Computed values

We ran r²SCAN+rVV10 on InSb(110) on SnO2(100), coincidence cell 4 and found that its work of separation (WoS) is 0.717 J m-2, its minimum atom–atom distance between film and substrate is 2.09 Å and its interface dipole potential step ΔV is -1.41 eV.
We ran r²SCAN+rVV10 on CaSe(100) on BaTe3(001) and found that its work of separation (WoS) is 0.247 J m-2, its minimum atom–atom distance between film and substrate is 3.32 Å and its interface dipole potential step ΔV is -0.149 eV.
We ran r²SCAN+rVV10 on SrCaSi(101) on BaAgP(10-10) and found that its work of separation (WoS) is 1.08 J m-2, its minimum atom–atom distance between film and substrate is 2.36 Å and its interface dipole potential step ΔV is -1.09 eV.
We ran r²SCAN+rVV10 on Li(110) on ZrH2(101) and found that its work of separation (WoS) is 1.41 J m-2, its minimum atom–atom distance between film and substrate is 1.86 Å and its contact potential difference Φ(Li) − Φ(ZrH2) is -0.531 eV.
When Na3Sb(0001) on WS2(0001) is calculated with r²SCAN+rVV10, the work of separation (WoS) is 0.354 J m-2, the minimum atom–atom distance between film and substrate is 3.00 Å and the interface dipole potential step ΔV is -1.13 eV.
When TiN(100) on TiPtSn(100), coincidence cell 2 is calculated with r²SCAN+rVV10 (remark: this method failed a lab check: work of separation), the work of separation (WoS) is 1.69 J m-2.
When rhombohedral MoS2(0001) on KDyS2(0001) is calculated with r²SCAN+rVV10, the work of separation (WoS) is 0.297 J m-2, the minimum atom–atom distance between film and substrate is 3.22 Å and the interface dipole potential step ΔV is 2.56 eV.
We ran r²SCAN+rVV10 on Sb2S3(100) on Sb2Te3(0001) and found that its work of separation (WoS) is 0.231 J m-2, its minimum atom–atom distance between film and substrate is 3.58 Å and its interface dipole potential step ΔV is 0.0636 eV.
When FeCo(110) on LaCuO3(10-14) is calculated with r²SCAN+rVV10, the work of separation (WoS) is 3.68 J m-2, the minimum atom–atom distance between film and substrate is 1.98 Å and the contact potential difference Φ(FeCo) − Φ(LaCuO3) is -0.767 eV.
When tetragonal GeO2(100) on AlTaO4(001) is calculated with r²SCAN+rVV10, the work of separation (WoS) is 2.55 J m-2, the minimum atom–atom distance between film and substrate is 1.86 Å and the interface dipole potential step ΔV is 1.18 eV.
We ran r²SCAN+rVV10 on YB2(11-20) on hexagonal Co(10-11) and found that its work of separation (WoS) is 3.27 J m-2, its minimum atom–atom distance between film and substrate is 1.98 Å and its contact potential difference Φ(YB2) − Φ(Co) is -1.70 eV.
When Ba2TiSi2O8(100) on SrSe(100) is calculated with r²SCAN+rVV10, the work of separation (WoS) is 0.586 J m-2, the minimum atom–atom distance between film and substrate is 2.37 Å and the interface dipole potential step ΔV is -0.690 eV.
We ran r²SCAN+rVV10 on NbAs2(20-1) on TbAs(100) and found that its work of separation (WoS) is 1.09 J m-2, its minimum atom–atom distance between film and substrate is 2.53 Å and its contact potential difference Φ(NbAs2) − Φ(TbAs) is 1.27 eV.
We ran r²SCAN+rVV10 on cubic CdSe(110) on CsAuCl3(112) and found that its work of separation (WoS) is 0.368 J m-2, its minimum atom–atom distance between film and substrate is 2.74 Å and its interface dipole potential step ΔV is 0.237 eV.
When Co(0001) on Ta2O5(111) (B-type pentoxide structure) is calculated with r²SCAN+rVV10 (remark: this method failed a lab check: a work of adhesion's change between two substrates), the interfacial cleavage energy is 1.23 J m-2, the work of adhesion (lesser of the work of separation and twice the metal surface energy) is 1.23 J m-2 and the Young contact angle θ_Y is 121 degrees.
We ran r²SCAN+rVV10 on Fm-3m Ag(100) on I4/mcm Hf2Ge(211), fit 2 and found that its work of separation (WoS) is 2.46 J m-2, its minimum atom–atom distance between film and substrate is 2.44 Å and its contact potential difference Φ(Ag) − Φ(Hf2Ge) is 0.0230 eV.